Mg2CuAu9 [P4/mmm]
functional: r2SCAN
E_f: -0.27 eV/atom

SmAu3Al7 [R-3c]
functional: r2SCAN
E_f: -0.57 eV/atom

calcium protactinium molybdenum oxide CaPa2MoO8 [#65]
functional: r2SCAN
E_f: -3.26 eV/atom

LiMnNp2O8 [Cmmm]
functional: r²SCAN+U
E_f: -2.61 eV/atom

Cs5AcO4 [C2/m]
functional: r²SCAN+rVV10
E_f: -1.82 eV/atom

potassium copper plutonium chloride K3Cu2PuCl9 [#12]
functional: r²SCAN+U+rVV10
E_f: -1.77 eV/atom

Ta-Nb-Mo compound Ta2Nb3Mo2 [#12]
functional: r2SCAN
E_f: -0.09 eV/atom

titanium iron arsenide TiFeAs [#129]
functional: r2SCAN
E_f: -0.68 eV/atom

scandium cobalt indium germanide Sc3CoIn3Ge2 [#189]
functional: r2SCAN
E_f: -0.53 eV/atom

La-Zn-Ga compound La2ZnGa [#123]
functional: r2SCAN
E_f: -0.47 eV/atom

cesium sodium gadolinium iodide Cs2NaGdI6 [#225]
functional: r²SCAN+rVV10
E_f: -1.67 eV/atom

iron zirconium germanide Fe2ZrGe [#225]
functional: r2SCAN
E_f: -0.11 eV/atom